crystal; symmetry; case; method; result
Nb11Os; Immm; at 6 GPa; DFT (PBEsol); density of electronic states g(E) within roughly 0.4 eV on either side of the Fermi level 1.037 states/eV per atom
gamma-TiCu; P4/nmm; +4.5% shear strain between [100] and [001]; PET-OMAD-S (machine-learned potential); "E_strained − E_unstrained 8.273 meV per atom; shear stress 4.279 GPa"